DFT results

formula  symmetry  functional  remark  relative energy vs. the Ia3̄ polymorph [meV/atom]
La2O3  R-3c  DFT-LDA  doubtful: it includes the strain energy of another functional's geometry  50.18
Rh2O3(II)-type In₂O₃  -  optB88-vdW  doubtful: it includes the strain energy of another functional's geometry  32.89